Calculated properties

Within rev-vdW-DF2, subsurface O interstitial at the Sc-terminated ScSi(010) surface (axes c < a < b, the most weakly bound atom of an adsorbed layer of 10.3 O atoms/nm² (6 per cell), with the others left on the surface, most stable site 2.15 to 4.3 Å deep) (remark: a whole plane shifted sideways, so it may depend on the slab's size) is found to have a maximum host-atom displacement induced by all O atoms in the cell of 0.95 Å and a lattice distortion energy of the host per cell, induced by all O atoms together of 3.29 eV.
Within rev-vdW-DF2, oxygen interstitial in the subsurface region of Ru(10-11) (O coverage 4.5 atoms/nm² (3 per cell), most weakly bound atom at its most stable site 2.15–4.3 Å below the surface, the rest staying adsorbed) is found to have a maximum host-atom displacement induced by all O atoms in the cell of 0.37 Å and a lattice distortion energy of the host per cell, induced by all O atoms together of 2.14 eV.
the transition state for diffusion of N into the Si/Ti-terminated TiSi(210) surface (axes b < c < a, 1.0 N atoms/nm², between its most stable site on the surface and that up to 2.15 Å deep) was studied in rev-vdW-DF2, where its largest atomic displacement in the host lattice equals 0.19 Å and its energy cost of distorting the host lattice equals 0.39 eV.
the transition-state structure for Si diffusing into RuAl(110) (Al/Ru termination) (1.3 silicon atoms per square nanometre, between its most stable site on the surface and its most stable site 2.15 to 4.3 Å down) was studied in rev-vdW-DF2 (remark: the saddle leads to a state with a displaced host atom), where its largest atomic displacement in the host lattice equals 0.91 Å and its energy cost of distorting the host lattice equals 4.79 eV.
boron interstitial in the subsurface region of Rh(110) (most stable subsurface site within 2.15 Å of the surface, 1.6 B per nm²) was studied in rev-vdW-DF2 (remark: a host atom moved far off its site), where its largest atomic displacement in the host lattice equals 1.34 Å and its energy cost of distorting the host lattice equals 1.55 eV.
interstitial O in the subsurface of Ni/Si-terminated NiSi(010) (lattice parameters b < a < c, adsorbed O at 5.2 atoms/nm² (3 per cell), the weakest-bound one placed in its lowest-energy site 2.15 to 4.3 Å deep, others left on the surface) was studied in rev-vdW-DF2 (remark: metastable, as a structure with a displaced host atom lies lower), where its maximum host-atom displacement induced by all O atoms in the cell equals 0.82 Å and its lattice distortion energy of the host per cell, induced by all O atoms together equals 2.18 eV.
atomic B on the Ir(100) surface (1.7 B atoms/nm², most stable site) was studied in rev-vdW-DF2 (remark: the real surface reconstructs, unlike this one), where its largest atomic displacement in the host lattice equals 0.10 Å and its energy cost of distorting the host lattice equals 0.24 eV.
Within rev-vdW-DF2, the H adatom on the Si-terminated Mo3Si(110) surface (H coverage 10.3 atoms/nm² (7 per cell), most weakly bound adatom at its most stable site, the rest staying adsorbed) is found to have a maximum host-atom displacement induced by all H atoms in the cell of 0.21 Å and a lattice distortion energy of the host per cell, induced by all H atoms together of 0.71 eV.
Within rev-vdW-DF2, interstitial N beneath the mixed Si/Ti-terminated (131) surface of C54 TiSi2 (a < b < c axes, 1.4 N atoms/nm² coverage, favoured site 2.15 to 4.3 Å below the surface) is found to have a largest atomic displacement in the host lattice of 0.39 Å and an energy cost of distorting the host lattice of 1.09 eV.
the F adatom on the Al-terminated Al3Ti(110) surface (F coverage 5.7 atoms/nm² (4 per cell), most weakly bound adatom at its most stable site, the rest staying adsorbed) was studied in rev-vdW-DF2, where its maximum host-atom displacement induced by all F atoms in the cell equals 0.65 Å and its lattice distortion energy of the host per cell, induced by all F atoms together equals 1.07 eV.
fluorine interstitial in the subsurface region of W(100) (1.2 F/nm², most stable site at a depth of 2.15–4.3 Å) was studied in rev-vdW-DF2, where its largest atomic displacement in the host lattice equals 0.35 Å and its energy cost of distorting the host lattice equals 2.60 eV.
subsurface interstitial H under the TiN(100) surface (the most weakly bound atom of an adsorbed layer of 9.8 H atoms/nm² (7 per cell), with the others left on the surface, most stable site up to 2.15 Å deep) was studied in rev-vdW-DF2 (remark: metastable, as a structure with two adatoms bonded lies lower), where its maximum host-atom displacement induced by all H atoms in the cell equals 0.97 Å and its lattice distortion energy of the host per cell, induced by all H atoms together equals 2.94 eV.
the transition state for diffusion of O into the Si/Ti-terminated Ti5Si3(0001) surface (the most weakly bound atom of an adsorbed layer of 4.2 O atoms/nm² (2 per cell), with the others left on the surface, between its most stable site up to 2.15 Å deep and that 2.15 to 4.3 Å deep) was studied in rev-vdW-DF2, where its maximum host-atom displacement induced by all O atoms in the cell equals 0.19 Å and its lattice distortion energy of the host per cell, induced by all O atoms together equals 0.55 eV.
H in a subsurface interstice of ferromagnetic Ni(111) (H adlayer at 10.5 at./nm² (5 at./cell), most weakly held atom buried at its energetically preferred site no more than 2.15 Å down, rest of the layer still on the surface) was studied in rev-vdW-DF2, where its maximum host-atom displacement induced by all H atoms in the cell equals 0.09 Å and its lattice distortion energy of the host per cell, induced by all H atoms together equals 0.15 eV.
subsurface interstitial Cl under the Ta(110) surface (1.6 Cl atoms/nm², most stable site up to 2.15 Å deep) was studied in rev-vdW-DF2 (remark: a host atom moved far off its site), where its largest atomic displacement in the host lattice equals 1.27 Å and its energy cost of distorting the host lattice equals 2.94 eV.
Within rev-vdW-DF2, phosphorus interstitial in the subsurface region of Mo(100) (1.3 P/nm², most stable site at a depth of 2.15–4.3 Å) is found to have a largest atomic displacement in the host lattice of 0.91 Å and an energy cost of distorting the host lattice of 3.78 eV.
the transition state for diffusion of S into the Nb(110) surface (1.6 S atoms/nm², between its most stable site up to 2.15 Å deep and that 2.15 to 4.3 Å deep) was studied in rev-vdW-DF2, where its largest atomic displacement in the host lattice equals 0.78 Å and its energy cost of distorting the host lattice equals 3.14 eV.
Within rev-vdW-DF2, oxygen interstitial in the subsurface region of Cu(111) (O coverage 9.9 atoms/nm² (5 per cell), most weakly bound atom at its most stable site 2.15–4.3 Å below the surface, the rest staying adsorbed) (remark: the layer reconstructs the surface, and other reconstructions may be lower; a whole plane shifted sideways, so it may depend on the slab's size; metastable, as a structure with a displaced host atom lies lower) is found to have a maximum host-atom displacement induced by all O atoms in the cell of 1.41 Å and a lattice distortion energy of the host per cell, induced by all O atoms together of 3.93 eV.
subsurface interstitial F under the N-terminated ε-TaN(10-11) surface (F coverage 9.5 atoms/nm² (8 per cell), most weakly bound atom at its most stable site 2.15–4.3 Å below the surface, the rest staying adsorbed) was studied in rev-vdW-DF2, where its maximum host-atom displacement induced by all F atoms in the cell equals 0.29 Å and its lattice distortion energy of the host per cell, induced by all F atoms together equals 2.37 eV.
Within rev-vdW-DF2, subsurface S interstitial at the Si-terminated ZrSi2(021) surface (axes c < a < b, 1.6 S atoms/nm², most stable site 2.58–5.16 Å below the surface) (remark: metastable, as a structure with a displaced host atom lies over 1 eV lower) is found to have a largest atomic displacement in the host lattice of 0.52 Å and an energy cost of distorting the host lattice of 1.93 eV.